With DFT (r2SCAN), we obtain for Al2S3Y [P-3m1] an electronic density of states near the Fermi level (within about 0.2 eV) of 0.322 states/eV per atom, a Voigt–Reuss–Hill shear modulus of 58.40 GPa, an E_VRH of 142.3 GPa, an elastic stiffness coefficient c11 of 163.2 GPa, an elastic stiffness coefficient c12 of 36.98 GPa and an elastic stiffness coefficient c13 of 53.19 GPa. With DFT-PBEsol, we obtain for Ga2Al3Sb5 [R3m] (at 4 GPa) a softest optical mode frequency at q = 0 (negative if unstable) of 32.17 1/cm. Calculations on Nb3O10V [Pm] with DFT-PBEsol yield a hole eff. mass (directional harmonic avg.) of 2.090 m₀. With r2SCAN+D3(BJ), we obtain for Be4SSe3 [Amm2] an atomic volume of 17.0 Å3/atom.